First-principles data

r2SCAN ΔSCF gives the Be–Mg complex (Be_C–Mg_C) in diamond (carbon) (charge -2, atom: Mg with 1 Be at 1.92 Å and 12 C at 1.92 to 2.60 Å, part of the defect) (remark: such values missed their lab check, which had only other elements; one k-point can split like atoms by about 0.3 eV; the frozen core may make Mg's shifts 10 to 20% too large) a core-level Mg 2p binding-energy shift (relative to Mg on C's site at charge -2) of 1.33 eV, an initial-state part of the Mg 2p shift (relative to Mg on C's site at charge -2) of 1.16 eV and a final-state (screening) part of the Mg 2p shift (relative to Mg on C's site at charge -2) of 0.17 eV. PBEsol ΔSCF on r2SCAN geometries predicts that the Mg–Sn complex (Mg_In–Sn_In) in zinc blende indium phosphide in F-43m, no. 216 (charge 0, atom: Mg with 4 P at 2.50 to 2.55 Å, part of the defect) (remark: such values missed their lab check, which had only other elements; one k-point can split like atoms by about 0.3 eV; the frozen core may make Mg's shifts 10 to 20% too large) has a core-level Mg 2p binding-energy shift (relative to Mg on In's site at charge -1) of 0.29 eV. r2SCAN ΔSCF predicts that As on Si's site next to Mg on Si's site in 4H-SiC in P63mc (4H polytype, charge -1, on the Si site with 4 C at 1.88 to 1.89 Å, atom: Mg with 4 C at 2.07 to 2.09 Å, part of the defect) (remark: such values missed their lab check, which had only other elements; the frozen core may make Mg's shifts 10 to 20% too large) has a core-level Mg 2p binding-energy shift (relative to Mg on Si's site at charge -2) of 0.42 eV, an initial-state part of the Mg 2p shift (relative to Mg on Si's site at charge -2) of 0.41 eV and a final-state (screening) part of the Mg 2p shift (relative to Mg on Si's site at charge -2) of 0.01 eV. r2SCAN ΔSCF predicts that the Mg–H complex (Mg_Al–H_i) in rhombohedral lanthanum aluminate in R-3c, no. 167 (charge 0, atom: Mg with 1 H at 1.88 Å and 6 O at 1.91 to 2.10 Å, part of the defect) (remark: such values missed their lab check, which had only other elements; the frozen core may make Mg's shifts 10 to 20% too large) has a core-level Mg 2p binding-energy shift (relative to Mg on Al's site at charge -1) of 0.44 eV, an initial-state part of the Mg 2p shift (relative to Mg on Al's site at charge -1) of 0.46 eV and a final-state (screening) part of the Mg 2p shift (relative to Mg on Al's site at charge -1) of -0.02 eV. PBEsol ΔSCF on r2SCAN geometries gives the Mg–Y complex (Mg_Hf–Y_Hf) in ordered Hf0.5Zr0.5O2 in Pc, no. 7 (polar orthorhombic phase, Hf and Zr in alternate (001) planes, charge -1, atom: Mg with 7 O at 1.98 to 2.38 Å, part of the defect) (remark: such values missed their lab check, which had only other elements; the frozen core may make Mg's shifts 10 to 20% too large) a core-level Mg 2p binding-energy shift (relative to Mg on Hf's site at charge -2) of 0.05 eV. r2SCAN ΔSCF gives the Mg–Mg complex (Mg_Sc–Mg_Sc) in cubic scandium oxide (charge 0, on the Sc site with 6 O at 2.08 to 2.16 Å and the Sc site with 6 O at 2.12 Å, atom: Mg with 6 O at 2.04 to 2.10 Å, part of the defect) (remark: such values missed their lab check, which had only other elements; the frozen core may make Mg's shifts 10 to 20% too large) a core-level Mg 2p binding-energy shift (relative to Mg on Sc's site at charge -1) of 0.21 eV, an initial-state part of the Mg 2p shift (relative to Mg on Sc's site at charge -1) of 0.23 eV and a final-state (screening) part of the Mg 2p shift (relative to Mg on Sc's site at charge -1) of -0.02 eV. HSE06 ΔSCF on r2SCAN geometries predicts that Al on Ga's site next to Mg on Ga's site in wurtzite GaN in P63mc (charge -1, atom: Mg with 4 N at 2.03 to 2.04 Å, part of the defect) (remark: such values missed their lab check, which had only other elements; the frozen core may make Mg's shifts 10 to 20% too large) has a core-level Mg 2p binding-energy shift (relative to Mg on Ga's site at charge -1) of 0.05 eV.